Calculated properties

Q: What does DFT-r2SCAN give for KAuBr₆ (No. 2)?
A: The lattice parameter along the a axis is 5.193 angstrom, the unit-cell edge length b is 7.292 angstrom and the c-axis lattice parameter is 7.743 angstrom.

Q: What does DFT-HSE06 give for Se(P) in YPt₃P (No. 6) (1 in 6)?
A: The substitution energy E_sub is 1.86 eV.

Q: What does HSE06+D3(BJ) give for Sb3AsS6 (Pmc21) (remark: doubtful: it includes the strain energy of another functional's geometry)?
A: The ΔE_f is -0.30 eV per atom.

Q: What does HSE03 give for Cu₂BiO₄ (No. 88)?
A: The magnetic moment per atom is 0.14 μB/atom.

Task: estimate the r2SCAN+rVV10 result for the Zr₅AlPb₂(1 0 1) surface (No. 140) (7.4 Å film).
Answer: DOS near E_F (about ±0.2 eV) 0.963 states/eV per atom

Q: What does DFT-HSE06 give for Mg(Ti) in C54 titanium disilicide (25% Mg) (remark: doubtful: the average over energy may be far from the value at the Fermi level itself, and can even change the other way)?
A: The DOS near E_F (about ±0.4 eV) is 0.266 states/eV per atom.

Q: What does DFT (LDA) give for neutral V(O) (site 2 of 3) in germanium dioxide (No. 46) (36-atom cell, Ge-rich) (remark: doubtful: it includes the strain energy of another functional's geometry)?
A: The formation enthalpy is 0.80 eV.

Q: What does rev-vdW-DF2 give for W₂O₃I₂Br₂ (No. 1)?
A: The enthalpy of mixing ΔH_mix from the C2/m end members W₂O₃I₄ and W₂O₃Br₄ is -1.463 meV/atom.

Q: What does rev-vdW-DF2 give for the (101) surface of HfTa4Nb5 (P4/mmm) (6.4 Å film)?
A: The calculated bandgap is 0.00 eV.

Task: estimate the r2SCAN-L result for Ba₂PdSn₆ (No. 164) (remark: doubtful: it includes the strain energy of another functional's geometry).
Answer: ΔE_f -0.53 eV per atom

Task: estimate the DFT-HSE06 result for the Ba₂Pt₂In(0 1 0) surface (No. 15) (9.3 Å film).
Answer: workfunction 2.63 eV

Task: estimate the DFT-HSE06 result for the (110) surface of Rb2TaF2Br4 (C2/m) (11.9 Å film) (remark: doubtful: it includes the strain energy of another functional's geometry).
Answer: surface energy per unit area 0.04 J/m^2

Q: What does PET-OMAD-S (machine-learned potential) give for WPt₅Zn₄ (No. 123)?
A: The average volume per atom is 14.2 Å³/atom.

Task: estimate the DFT-PBEsol result for neutral V(Se) (site 1 of 2) in Sn₅HgSe₆ (No. 12) (36-atom cell).
Answer: DOS near E_F (about ±0.4 eV) 0.238 states/eV per atom

Q: What does DFT-HSE06 give for As(Al) in magnesium aluminate (No. 63) (1 in 20)?
A: The substitution energy E_sub is 7.37 eV.

Q: What does r2SCAN+D3(BJ) give for K2PdF4 (P4/mmm)?
A: The calculated energy of the lowest unoccupied state relative to the highest occupied state is 1.739 eV.

Task: estimate the DFT-PBEsol result for YPt2Ge (P63/mmc).
Answer: bulk modulus K 152 GPa

Task: estimate the r2SCAN+SOC result for the Rh₂Pt(0001) surface (No. 164) (13.2 Å film).
Answer: surface energy per unit area 2.45 J/m^2

Q: What does DFT-r2SCAN give for Au(Cu) in MnCuGa (No. 194) (1 in 12) (remark: doubtful: it includes the strain energy of another functional's geometry)?
A: The substitution energy E_sub is -0.01 eV.

Q: What does DFT-HSE06 give for LaAlS3 (R-3c)?
A: The average volume per atom is 20.3 Å³/atom.

Task: estimate the r2SCAN+D3(BJ)+SOC result for the Hf₄CN₃(1 1 0) surface (No. 123) (4.5 Å film) (remark: doubtful: it includes the strain energy of another functional's geometry).
Answer: surface energy per unit area 2.11 J/m^2

Task: estimate the DFT-HSE06 result for a (100)-oriented film of HfMn₂P₂ (about 8 Å thick (on the ordered crystal's own axes), with Re for the outermost Mn).
Answer: calculated bandgap 0.00 eV

Q: What does DFT-r2SCAN give for a neutral Hf-on-Zr antisite in HfZrGe2As2 (P4mm) (24-atom cell)?
A: The DOS near E_F (about ±0.4 eV) is 0.311 states/eV per atom.

Q: What does DFT-PBEsol give for the NiCu(0 0 1) surface (No. 12) (17.0 Å film)?
A: The calculated bandgap is 0.00 eV.

Q: What does SevenNet-0 (machine-learned potential) give for Ag substituting for Cu in TiCu2Al (Fm-3m) (1 in 16)?
A: The substitution energy E_sub is 0.60 eV.

Task: estimate the DFT-r2SCAN result for Sr3Ti2RuO9 (P-3m1).
Answer: DOS near E_F (about ±0.4 eV) 0.151 states/eV per atom, spin polarisation of the electronic states near the Fermi level -98.11 % and maximum atom-resolved spin moment 1.251 Bohr magnetons

Q: What does DFT-PBEsol give for Ta₂Ti₃Pt₃ (No. 65)?
A: The average volume per atom is 15.7 Å³/atom.

Task: estimate the DFT-r2SCAN result for neutral Si(Au) (site 1 of 3) in La₂Au₄Al₃Si (No. 115) (30-atom cell).
Answer: DOS near E_F (about ±0.4 eV) 0.404 states/eV per atom

Q: What does DFT-PBEsol give for a (110) film of VFe2Pt3 (about 8 Å thick ({110} on the underlying tetragonal axes), with Mn for the outermost Fe) (remark: doubtful)?
A: The DOS near E_F (about ±0.2 eV) is 0.903 states/eV per atom, the spin polarisation of the electronic states near the Fermi level is -16.69 % and the maximum atom-resolved spin moment is 4.001 Bohr magnetons.

Task: estimate the DFT-r2SCAN result for neutral V(Pd) (site 1 of 3) in La₂Pd₄Ge₃Si (No. 115) (30-atom cell).
Answer: DOS near E_F (about ±0.4 eV) 0.520 states/eV per atom

Task: estimate the MS-PBEl result for S substituting for As in rock-salt InAs (Fm-3m) (1 in 16) (remark: doubtful: it includes the strain energy of another functional's geometry).
Answer: substitution energy E_sub -1.00 eV

Task: estimate the DFT-r2SCAN result for Co₃SiGe₃ (No. 8).
Answer: average distance d_avg from Ge to the 5 nearest atoms 2.416 angstrom and average distance d_avg from Si to the 5 nearest atoms 2.357 angstrom